Q: What does ωB97X-D3(BJ) give for the gas-phase protolysis W(CH3O)F5 + CH3OH → W(CH3O)2F4 + HF?
A: The R_W–F (reacting bond in reactant 1) is 1.85 Å, the W–F Mayer bond order in the first reactant (reacting bond) is 1.04, the first reactant's Hirshfeld charge on tungsten is 0.94 e, the r(H-O) for the reacting bond of reactant 2 is 0.96 Å and the Mayer bond order (MBO) of the reactive H–O bond in the second reactant is 0.98.

Q: What does ωB97X-D3(BJ) give for the transition state of the gas-phase ligand exchange WH2F4 + SiH4 → WH3F3 + SiH3F (singlet path) (remark: a structure keeps a stray imaginary mode)?
A: The length of the breaking W–F bond is 2.15 Å, the Mayer bond index of the breaking W···F bond is 0.32, the length of the breaking Si–H bond is 1.80 Å, the Mayer bond index of the breaking Si···H bond is 0.38, the interatomic distance R(W-H) of the incipient bond is 1.79 Å and the Mayer bond order (MBO) of the W–H bond being formed is 0.54.